Calculated properties

r²SCAN+D3(BJ)-ATM predicts that Mo$_2$As$_2$P in Imm2, No. 44 has a heat of formation of -0.36 eV atom⁻¹.

HSE predicts that Mg-site Pb (next to 12 Mg) in Mg14YMn in P-6m2 (site fraction 1/42) (remark: doubtful: differences from other cells or methods may come from unequal k-meshes, smearings or other settings) has a net magnetic moment of the simulation cell (spin only) of 14.88 μ_B.